DFT results

We ran ωB97M-V//ωB97X-D3(BJ) on the gas-phase ion-pair formation e⁻ + Sc(NH2)(OEt)2 → Sc(OEt)2⁺ + NH2⁻ + e⁻ (remark: not checked against measurements) and found that its thermochemical threshold energy at 0 K is 9.17 eV.
We ran PBE0-D3(BJ)/SMD//B3LYP-D4 on the aqueous cleavage of the Ge-F bond of Ge(OH)3-F by F⁻ (3 further explicit waters, etchant at 1 mol/L, associative path) (remark: this method missed its lab check; the change with temperature is unreliable) and found that its log10 of the Eyring rate per bond in s⁻¹ (80 °C, 1 mol/L of etchant) is 8.1.
When the Al(Si)–B(Si) center in 3C-SiC [No. 216] (3C polytype, charge -1, spin 1/2, about Cs symmetry, nucleus: C with 1 B at 1.69 Å, 2 Si at 1.89 Å and 1 Al at 2.12 Å, with the most spin) is calculated with DD-PBE0 on HSE06 geometries, the isotropic ¹³C hyperfine coupling a is 31.1 MHz, the axial ¹³C hyperfine coupling b (A∥ = a + 2b) is 35.5 MHz and the net spin on the atom (in its Voronoi cell) is 0.368 electrons.
We ran rev-vdW-DF2 on the reaction SiH3CH3* → CH3* + SiH3* on Ni-terminated δ-Ni2Si(100) (axes b < a < c) precovered with 2.9 PF3 per nm² (1.05 nm² of surface per periodic cell) (remark: this method missed its lab check on clean surfaces' barriers; it may split as it lands; the barrier may be too high, as the path starts above the reactants' lowest state; the layer rearranges into a higher form than its reference, and a lower one may exist) and found that its activation barrier from the adsorbed reactant is 1.26 eV.